{"formula": "KNbO3/PbTiO3 on PbTiO3(001)", "xc": "a dielectric-dependent hybrid + SOC", "valence-band offset (KNbO3 minus PbTiO3) [eV]": -1.025, "theoretical band gap Eg of KNbO3 [eV]": 2.958, "theoretical band gap Eg of PbTiO3 [eV]": 2.467}